First-principles data

According to r²SCAN, a Zn atom (neighbours O at 1.92, 1.94, 1.96 and 2.15 Å; nearest metal In at 2.88 Å; 3.4 Å from the defect) at an O vacancy (charge +2; the missing O was bonded to 2 Ga and 1 Zn; nearest metals Zn at 1.8 Å, Ga at 2.2 Å, Ga at 2.3 Å, Zn at 2.9 Å and Zn at 3.4 Å) in InGaZnO4 (amorphous) (remark: such values missed their lab check; a learned potential made the glass) has a ⁶⁷Zn quadrupolar coupling constant C_Q of 26.8 MHz and a ηQ of 0.32.